First-principles data

Calculations on the recoil ejection of InF from the surface of amorphous InGaZnO4 slab, bare before O was replaced by 2 F at 0.9 per nm² (kick along the outward normal to the group InF as a whole with ligands that it shared with its neighbours, which has 3 In-O and 1 F-Ga bonds to the surface and whose In lies 1.10 Å below the highest atom, 1.16 nm² cell at 0 K, one trajectory after a recoil of 13.1 eV) with r2SCAN molecular dynamics (remark: a learned potential made the glass) yield a kinetic energy of InF along the surface normal at t = 13.51 fs of 11.59 eV, a kinetic energy of InF along the surface normal at t = 24.61 fs of 9.69 eV, a kinetic energy of InF along the surface normal at t = 39.52 fs of 7.19 eV, a kinetic energy of InF along the surface normal at t = 55.83 fs of 5.09 eV, a kinetic energy of InF along the surface normal at t = 78.43 fs of 3.45 eV and a kinetic energy of InF along the surface normal at t = 102.43 fs of 2.26 eV.